Simulation summary

crystal & symmetry & method & result & experiment \\
\hline
BaHf(BO$_3$)$_2$ & R$\bar{3}$, #148 & r2SCAN & mass density 5.53 g/cc; ΔE vs. competing phases -38 meV per atom; cohesive energy 6.99 eV/atom & - \\
scheelite-type KTcO$_4$ & - & r2SCAN & mass density 3.31 g/cc; ΔE vs. competing phases -157 meV per atom; cohesive energy 4.93 eV/atom & - \\
NdLuO$_2$Br$_2$ & P4mm, #99 & r2SCAN+rVV10 & mass density 6.97 g/cc; ΔE vs. competing phases 32 meV per atom & - \\
CrVO4-type AlPO$_4$ & - & r2SCAN & mass density 3.50 g/cc; ΔE vs. competing phases 55 meV per atom; cohesive energy 5.86 eV/atom & AlPO4 (trigonal, P3121): density 2.566 g/cm³ (293 K) \\
RaS & Cmcm, #63 & rev-vdW-DF2 & mass density 6.59 g/cc; ΔE vs. competing phases 100 meV per atom & RaS (Fm-3m): density 6.03 g/cm³ \\
alpha-CsPbI3 & Pm-3m & r2SCAN+rVV10 & mass density 4.86 g/cc; ΔE vs. competing phases 59 meV per atom; cohesive energy 2.79 eV/atom & - \\
RbSiH$_3$ & R3m, #160 & r2SCAN+rVV10 & mass density 1.94 g/cc; ΔE vs. competing phases 79 meV per atom; cohesive energy 2.70 eV/atom & - \\
Sr$_2$MgCd$_2$ & C2/m, #12 & r2SCAN & mass density 4.20 g/cc; ΔE vs. competing phases 177 meV per atom; cohesive energy 1.60 eV/atom; electronic DOS g(E$_F$) 0.65 per eV per atom & - \\
InI & Fm-3m & r2SCAN+rVV10 & mass density 4.93 g/cc; cohesive energy 2.51 eV/atom & InI (Cmcm): density 5310 kg/m³, cohesive energy 2.35 eV per atom \\
TiGaAl & I4$_1$/amd, #141 & r2SCAN & mass density 5.20 g/cc; ΔE vs. competing phases 1 meV per atom; cohesive energy 4.18 eV/atom; electronic DOS g(E$_F$) 0.29 per eV per atom & - \\
RbAu & Cmcm, #63 & r2SCAN & mass density 6.51 g/cc; ΔE vs. competing phases -13 meV per atom; cohesive energy 2.41 eV/atom & RbAu (CsCl type, Pm-3m): density 6.78 g/cm³ \\
NO$_2$Cl & P2$_1$, #4 & optB86b-vdW & mass density 1.89 g/cc & - \\